Q: What does r2SCAN give for Ni-site Au (AuNi) (11-fold site) in monoclinic Ni5Si2 (P2/m) (substituted fraction x = 1/20)?
A: The density of states N(E) averaged over approximately E_F ± 0.4 eV is 0.533 states/eV per atom.

Task: estimate the HSEsol result for In-site Sn (SnIn) in CsCl-type RhIn (Pm-3m) (substituted fraction x = 1/16).
Answer: density of states N(E) averaged over approximately E_F ± 0.4 eV 0.449 states/eV per atom

Task: estimate the LDA (VWN) result for orthorhombic VNi7 (Amm2).
Answer: density of states N(E) averaged over approximately E_F ± 0.4 eV 1.576 states/eV per atom

Q: What does rVV10 give for a neutral S vacancy (site 2 of 4) in TiPt3S8 (P-3m1) (48-atom cell)?
A: The density of states N(E) averaged over approximately E_F ± 0.4 eV is 0.251 states/eV per atom.

Q: What does r2SCAN give for a neutral vacancy on the Pd sublattice (VPd) (next to 12 Pd) in cubic CaPd7 (Fm-3m) (calculated in a cell of 32 atoms)?
A: The density of states N(E) averaged over approximately E_F ± 0.4 eV is 1.082 states/eV per atom.

Task: estimate the PBEsol result for Te-site Se (SeTe) (site 2 of 2) in trigonal Sn2AsTe (P-3m1) (substituted fraction x = 1/9).
Answer: density of states N(E) averaged over approximately E_F ± 0.4 eV 0.448 states/eV per atom

Task: estimate the BEEF-vdW result for cubic Cu3AsS4 (P-43m).
Answer: density of states N(E) averaged over approximately E_F ± 0.4 eV 0.403 states/eV per atom

Q: What does HSE06 give for Fe2Co3Pt2Ni (C2) (remark: doubtful: the cells may be in different spin or electronic states, so their differences needn't come from the stated change)?
A: The density of states N(E) averaged over approximately E_F ± 0.4 eV is 0.399 states/eV per atom, the near-E_F spin polarization is -53.28 % and the largest local magnetic moment (spin contribution) is 3.376 Bohr magnetons.

Q: What does r2SCAN give for tetragonal HgMoNi2 (P4/mmm)?
A: The density of states N(E) averaged over approximately E_F ± 0.4 eV is 0.734 states/eV per atom, the Hill shear modulus is 63.30 GPa, the polycrystalline Young's modulus (Hill) is 169.7 GPa, the C11 is 297.2 GPa, the C12 is 123.0 GPa and the C13 is 140.2 GPa.

Task: estimate the MS-B86bl result for Hf substituting for Al (site 1 of 2) in D022 NbAl3 (I4/mmm) (1 in 27).
Answer: density of states N(E) averaged over approximately E_F ± 0.4 eV 0.195 states/eV per atom

Q: What does PBEsol give for tetragonal AgAu2InSb2 (P-4m2)?
A: The density of states N(E) averaged over approximately E_F ± 0.4 eV is 0.367 states/eV per atom.

Task: estimate the BLYP result for a neutral Ru interstitial (Ru_i) in cubic TaRu3B (Pm-3m) (calculated in a cell of 40 atoms).
Answer: density of states N(E) averaged over approximately E_F ± 0.4 eV 0.425 states/eV per atom

Task: estimate the PBEsol result for Rh-site Fe (FeRh) in cubic TiIr6Rh (Fm-3m) (substituted fraction x = 1/4).
Answer: density of states N(E) averaged over approximately E_F ± 0.4 eV 0.849 states/eV per atom, near-E_F spin polarization 1.59 % and largest local magnetic moment (spin contribution) 2.106 Bohr magnetons

Q: What does optPBE-vdW give for neutral antisite Ag on the Sc sublattice (AgSc) (14-fold site) in rhombohedral Sc4Ag2ZnAl (R-3m) (calculated in a cell of 32 atoms)?
A: The density of states N(E) averaged over approximately E_F ± 0.4 eV is 0.892 states/eV per atom.

Q: What does PBEsol give for monoclinic CdGeP2 (Cm)?
A: The density of states N(E) averaged over approximately E_F ± 0.4 eV is 0.259 states/eV per atom.

Task: estimate the PBEsol result for a neutral vacancy on the Sr sublattice (VSr) in cubic SrYAl4 (F-43m) (calculated in a cell of 24 atoms).
Answer: density of states N(E) averaged over approximately E_F ± 0.4 eV 0.532 states/eV per atom

Task: estimate the r2SCAN result for a neutral Sb-on-Pd antisite in Pd2Sn4Sb (R-3m) (28-atom cell).
Answer: density of states N(E) averaged over approximately E_F ± 0.4 eV 0.402 states/eV per atom

Task: estimate the HSE06 result for Mo-site Co (CoMo) in gamma-MoC (substituted fraction x = 1/18).
Answer: density of states N(E) averaged over approximately E_F ± 0.4 eV 0.178 states/eV per atom

Q: What does WC give for Li-site Pt (PtLi) in rhombohedral LiIrPb2O6 (R3) (substituted fraction x = 1/4)?
A: The density of states N(E) averaged over approximately E_F ± 0.4 eV is 0.421 states/eV per atom.

Task: estimate the PBEsol result for orthorhombic MgPtPdAu (Pmmm).
Answer: density of states N(E) averaged over approximately E_F ± 0.4 eV 0.613 states/eV per atom

Q: What does PBEsol give for Ti-site Pt (PtTi) (8-fold site) in hexagonal Ti5Ge3 (P6_3/mcm) (substituted fraction x = 1/20)?
A: The density of states N(E) averaged over approximately E_F ± 0.4 eV is 0.789 states/eV per atom.

Task: estimate the PBEsol result for neutral antisite Ni on the Co sublattice (NiCo) (next to 4 Co, 4 Mn and 4 Ni) in tetragonal Mn2Co3Ni3 (P4mm) (calculated in a cell of 32 atoms).
Answer: density of states N(E) averaged over approximately E_F ± 0.4 eV 1.346 states/eV per atom, near-E_F spin polarization 35.01 %, total spin magnetic moment of the cell 26.4 Bohr magnetons and largest local magnetic moment (spin contribution) 2.701 Bohr magnetons

Task: estimate the v2-sregTM result for ZrNi5Si (P4/mmm).
Answer: density of states N(E) averaged over approximately E_F ± 0.4 eV 0.340 states/eV per atom

Q: What does PBEsol give for Pd-site Bi (BiPd) in trigonal PdSnF6 (P-31c) (doped with 25% bismuth) (remark: doubtful: the average over energy may be far from the value at the Fermi level itself, and can even change the other way)?
A: The density of states N(E) averaged over approximately E_F ± 0.4 eV is 0.457 states/eV per atom.